When a neutral Te atom on Si's site in hydrogen-covered silicon (001)-2×1 surface with its in-plane lattice parameter changed by −3.0% (2.22 nm² surface cell) is calculated with r2SCAN+rVV10 (remark: includes a rearrangement of the surface), the mean length of the Te atom's bonds to the host (in the third atomic layer (under a dimer row)) is 2.55 Å.

We ran r2SCAN+rVV10 on a neutral Te atom on Ge's site in clean Ge(001)-2×1 (1.28 nm² cell) and found that its mean length of the Te atom's bonds to the host (in the second atomic layer) is 2.73 Å, its mean length of the Te atom's bonds to the host (in the third atomic layer (under a dimer row)) is 2.71 Å, its mean length of the Te atom's bonds to the host (in the fourth atomic layer (between the dimer rows)) is 2.74 Å, its mean length of the Te atom's bonds to the host (in the sixth atomic layer) is 2.72 Å and its mean length of the Te atom's bonds to the host (in the ninth atomic layer) is 2.73 Å.